First-principles data

compound; space group; functional; result
orthorhombic bismuth copper sulfide BiCuS; Pnma; r²SCAN+rVV10; "ρ 7.21 g/cm3; decomposition energy ΔEd (compound minus competing phases) 94 meV/atom; cohesive energy Ec 3.41 eV atom⁻¹"
W7Mo; Im-3m; DFT-r2SCAN; B0 313 GPa